With DD-PBE0, we obtain for Cl on O's site in amorphous InGaZnO4 (at an O site originally bonded to Ga at 1.83 Å, In at 2.11 Å, In at 2.18 Å, In at 2.27 Å) (remark: a learned potential made the glass; not checked against measurements; one site in one model; a lower form of another sort isn't counted) a reaction energy of filling the O vacancy (negative if favourable) (from ½Cl2, charge 0 when empty and +1 when filled, Fermi level at the conduction band minimum) of -0.38 eV and a reaction energy of filling the O vacancy (negative if favourable) (from ½Cl2, charge +2 when empty and +1 when filled, Fermi level at the conduction band minimum) of -1.79 eV.